First-principles data

Ba4YPt3O12 (space group C2/m) by r2SCAN -> resistivity times mean free path along worst axis 161 ×10⁻¹⁶ Ω m², spin polarisation of current -85 %
Rb8OBr3Cl3 (space group R-3m) by r²SCAN+rVV10 -> mean Bader basin volume (Rb) 29.1 Å³, mean Bader basin volume (O) 22.1 Å³, mean Bader basin volume (Br) 47.3 Å³, mean Bader basin volume (Cl) 39.9 Å³
TlCrS2 (space group R3m) by r2SCAN -> nearest neighbours (Cr–S) 2.43 Å, nearest neighbours (Tl–S) 3.19 Å
CaAtBr (space group C2/m) by r²SCAN+rVV10 -> formation energy -1.93 eV per atom
Bi2Pd2O7 (space group Fd-3m) by r2SCAN -> gap slope with pressure -0.4 meV/GPa, calculated gap slope with log volume 0.08 eV, calculated least direct gap slope with log volume 0.08 eV, hydrostatic bulk modulus 186 GPa
Pr2SiO4(CO3) (space group P-1) by HSE06 (remark: 4f levels left out) -> calculated least direct gap 6.37 eV
NaAgPbCl4 (space group Imma) by r²SCAN+rVV10 -> field gradient Vzz (Na) 0.32 ×10²¹ V/m², field gradient's asymmetry (Na) 0.16, quadrupole coupling size (Na) 0.799 MHz, highest NQR line (Na) 0.401 MHz, field gradient Vzz (Ag) -6.00 ×10²¹ V/m², field gradient's asymmetry (Ag) 0.34
BaIn2Te4 (space group I422) by r²SCAN+rVV10 -> electron density of states mass 0.25 m_e, effective density of conduction states at 300 K 3.2e+18 per cm³, distance to the next conduction band 1.82 eV, hole mass 0.59 m_e, hole density of states mass 0.97 m_e, effective density of valence states at 300 K 2.4e+19 per cm³
LaAuIn3 (space group I4mm) by r2SCAN -> interband ε2 (0.5 eV) 39, interband ε2 (0.75 eV) 59, interband ε2 (1 eV) 37, interband ε2 (1.25 eV) 31, interband ε2 (1.5 eV) 30, interband ε2 (2 eV) 24
ordered CdTe0.2S0.8 (space group I-4m2) by r²SCAN+rVV10 -> gap slope with pressure 47.5 meV/GPa, calculated gap slope with log volume -2.75 eV, calculated least direct gap slope with log volume -2.37 eV, hydrostatic bulk modulus 57.9 GPa
Sc2Zr3C4 (space group C2/m) by r2SCAN -> states at the Fermi level 0.27 per eV per atom
Zr6PtAs2 (space group P-62m) by r2SCAN -> interband ε2 (3 eV) 13, interband ε2 (5 eV) 11
Sr2Ag3In4Al (space group P-4m2) by r2SCAN -> permittivity at 633 nm (ε1) -8.2, permittivity at 633 nm (ε2) 16
SrAg2In2 (space group I4/mmm) by r2SCAN -> interband ε2 (0.5 eV) 37, interband ε2 (0.75 eV) 24, interband ε2 (1 eV) 34, interband ε2 (1.25 eV) 33, interband ε2 (1.5 eV) 22, interband ε2 (2 eV) 8.0
AgIrS2 (space group R-3m) by r2SCAN -> elastic constant (C11) 164 GPa, elastic constant (C12) 63.3 GPa, elastic constant (C13) 74.2 GPa, elastic constant (C33) 251 GPa, elastic constant (C44) 9.9 GPa, elastic constant (C14) -1.3 GPa
BaCuCrSe3 (space group Cmcm) by r2SCAN -> formation energy -1.17 eV per atom